O vacancy with added NH near the interface of amorphous HfO$_2$ on amorphous InGaZn$_4$O$_7$, 0.6 Å into the amorphous InGaZn4O7 from interface 1 by HISS (remark: one site in one model; shallow levels aren't counted; the passivant doesn't stay bonded at the defect; includes a wider rearrangement of the stack; a more oxidized form may be more stable; its depth differs with its charge) -> stable charge state q at E$_F$ = E$_V$ (amorphous InGaZn$_4$O$_7$) 6 e
O-site N with added H close to the a-Al$_2$O$_3$/a-InGaZn$_4$O$_7$ interface, 6.4 Å into the amorphous InGaZn4O7 from interface 1 by HSE06 (remark: one site in one model; shallow levels aren't counted; includes a wider rearrangement of the stack; a more oxidized form may be more stable) -> stable charge state q at E$_F$ = E$_V$ (amorphous InGaZn$_4$O$_7$) 6 e